First-principles data

At the PBE0 level, Cs2SnPbI6 (space group Pmn2_1, #31) (remark: doubtful: it includes the strain energy of another functional's geometry) shows an alloy formation enthalpy from the Pnma parent compounds CsPbI3 and CsSnI3 of 0.122 meV atom⁻¹.